Relaxed structures from a DFT study of B on C's site next to P on Si's site in SiC (F-43m); 3C polytype

They can include metastable forms, forms that only their symmetry keeps from distorting, and reference structures, such as a clean host or a free molecule. Many lattices were held, and may come from another functional. Learned potentials proposed many of the starting structures, and made any amorphous part.

A supercell with the defect (1 B, 107 C, 1 P and 107 Si atoms, charge +1, net moment 1 μB), relaxed in HSE06:
216
Lattice="0 13.0701 0 -13.0701 0 0 0 0 13.0701" pbc="T T T"
Si -8.715 0 0
Si 0 0 0.001
Si -10.891 2.178 0
Si -6.533 2.176 0.001
Si -2.177 2.176 0.003
Si -4.351 4.35 0.009
Si -13.069 4.355 0.002
Si -8.711 4.356 0.002
Si -10.891 6.535 0
Si -6.533 6.532 0.006
Si -2.176 6.531 0.003
Si -8.715 8.714 0.003
Si -4.356 8.711 0.001
Si -0.003 8.714 0.003
Si -10.894 10.893 0.002
Si -2.179 10.892 -0.001
Si -4.357 13.068 0
C -11.98 1.09 1.089
C -7.624 1.091 1.087
C -3.268 1.089 1.09
C -9.801 3.269 1.089
C -5.446 3.266 1.092
C -1.088 3.267 1.091
C -11.978 5.445 1.088
C -7.624 5.446 1.091
C -3.267 5.444 1.092
C -9.802 7.624 1.089
C -5.446 7.624 1.089
C -1.09 7.624 1.087
C -11.981 9.803 1.088
C -7.624 9.802 1.088
C -3.268 9.802 1.085
C -9.802 11.981 1.088
C -5.446 11.979 1.084
C -1.089 11.981 1.087
Si -10.892 0 2.178
Si -6.534 0.002 2.175
Si -2.178 0.001 2.177
Si -8.716 2.179 2.179
Si -4.356 2.179 2.18
Si 0 2.178 2.178
Si -10.893 4.356 2.177
Si -6.534 4.358 2.18
Si -2.179 4.355 2.18
Si -8.713 6.537 2.179
Si -4.354 6.535 2.178
Si -0.002 6.534 2.175
Si -10.893 8.715 2.177
Si -6.533 8.716 2.179
Si -2.175 8.715 2.172
Si -8.713 10.894 2.177
Si -4.355 10.894 2.174
Si 0 10.894 2.177
C -9.802 1.091 3.267
C -5.446 1.094 3.269
C -1.089 1.091 3.267
C -11.98 3.269 3.268
C -7.623 3.272 3.272
C -3.269 3.269 3.27
C -9.804 5.449 3.27
C -5.446 5.447 3.269
C -1.091 5.445 3.269
C -11.986 7.626 3.263
C -7.624 7.627 3.269
C -3.258 7.624 3.258
C -9.803 9.804 3.266
C -5.442 9.806 3.263
C -1.09 9.805 3.262
C -11.981 11.982 3.266
C -7.623 11.987 3.261
C -3.267 11.984 3.264
Si -10.907 6.535 4.347
Si -4.338 8.721 4.339
Si -6.532 10.901 4.346
Si -8.713 0 4.355
Si -4.355 0.004 4.354
Si 0 0.002 4.355
Si -10.894 2.176 4.355
Si -6.535 2.181 4.361
Si -2.179 2.179 4.356
Si -8.725 4.355 4.354
Si -4.359 4.36 4.358
Si -0.004 4.354 4.355
Si -6.529 6.546 4.355
Si -2.18 6.536 4.356
Si -8.71 8.72 4.354
Si -0.005 8.716 4.352
Si -10.893 10.894 4.354
Si -2.175 10.897 4.351
C -11.981 1.091 5.445
C -7.624 1.091 5.447
C -3.268 1.093 5.446
C -9.804 3.269 5.449
C -1.09 3.268 5.447
C -11.984 5.446 5.446
C -9.82 7.634 5.437
C -5.414 7.629 5.419
C -1.091 7.624 5.444
C -11.989 9.807 5.441
C -7.619 9.817 5.43
C -3.26 9.808 5.44
C -9.803 11.981 5.445
C -5.442 11.985 5.442
C -1.09 11.986 5.443
C -5.447 3.279 5.458
C -3.274 5.444 5.454
C -7.62 5.456 5.454
Si -10.893 0.001 6.533
Si -6.533 -0.001 6.533
Si -2.175 0.005 6.533
Si -8.715 2.175 6.534
Si -4.356 2.178 6.537
Si -0.003 2.175 6.534
Si -10.911 4.343 6.533
Si -6.545 4.357 6.543
Si -2.178 4.355 6.536
Si -8.793 6.508 6.513
Si -0.005 6.534 6.534
Si -4.351 6.552 6.532
Si -10.912 8.719 6.531
Si -6.484 8.749 6.496
Si -2.175 8.718 6.53
Si -8.711 10.893 6.529
Si -4.338 10.908 6.527
Si -0.005 10.897 6.532
C -9.802 1.09 7.625
C -5.446 1.089 7.625
C -1.09 1.092 7.625
C -11.987 3.261 7.627
C -7.624 3.267 7.627
C -3.268 3.267 7.626
C -9.829 5.431 7.632
C -1.09 5.444 7.626
C -11.988 7.624 7.624
C -3.264 7.624 7.624
C -9.821 9.811 7.616
C -5.415 9.828 7.62
C -1.091 9.804 7.624
C -11.987 11.986 7.622
C -7.624 11.979 7.622
C -3.259 11.99 7.624
C -5.45 5.455 7.671
B -7.539 7.593 7.659
Si -8.713 -0.001 8.711
Si -4.354 -0.001 8.713
Si -0.003 0.003 8.713
Si -10.89 2.179 8.713
Si -6.533 2.173 8.716
Si -2.177 2.175 8.717
Si -4.337 4.338 8.735
Si -8.713 4.354 8.703
Si -0.004 4.352 8.716
Si -10.915 6.53 8.719
P -6.495 6.498 8.749
Si -2.174 6.533 8.716
Si -8.794 8.732 8.74
Si -4.351 8.715 8.696
Si -0.006 8.715 8.714
Si -10.907 10.901 8.713
Si -6.53 10.893 8.702
Si -2.18 10.892 8.711
C -11.978 1.09 9.803
C -7.624 1.088 9.802
C -3.267 1.087 9.804
C -9.793 3.276 9.804
C -5.441 3.259 9.808
C -1.089 3.263 9.805
C -11.989 5.441 9.808
C -3.258 5.439 9.809
C -7.576 5.456 9.793
C -9.831 7.617 9.819
C -5.45 7.578 9.793
C -1.09 7.623 9.804
C -11.985 9.802 9.803
C -7.62 9.794 9.793
C -3.274 9.793 9.804
C -9.804 11.979 9.799
C -5.446 11.979 9.801
C -1.091 11.979 9.803
Si -10.893 0.001 10.892
Si -13.068 2.176 10.894
Si -8.711 2.176 10.892
Si -4.351 2.169 10.898
Si -6.515 4.339 10.909
Si -2.171 4.348 10.9
Si -10.893 4.356 10.893
Si -8.714 6.545 10.895
Si -4.337 6.513 10.91
Si -0.005 6.532 10.897
Si -10.912 8.715 10.906
Si -6.546 8.705 10.891
Si -2.177 8.711 10.893
Si -8.725 10.894 10.893
Si -4.358 10.89 10.889
Si -0.004 10.893 10.893
Si -6.534 13.068 10.89
Si -2.179 13.068 10.893
C -9.801 1.09 11.979
C -5.446 1.086 11.982
C -1.088 1.088 11.981
C -11.979 3.267 11.981
C -7.623 3.268 11.98
C -3.266 3.264 11.984
C -9.794 5.444 11.973
C -5.441 5.44 11.989
C -1.089 5.443 11.985
C -11.988 7.621 11.987
C -7.624 7.621 11.981
C -3.268 7.623 11.981
C -9.805 9.799 11.98
C -5.447 9.791 11.969
C -1.091 9.802 11.98
C -11.98 11.98 11.98
C -7.623 11.976 11.976
C -3.269 11.978 11.979
Si -6.536 10.888 13.067
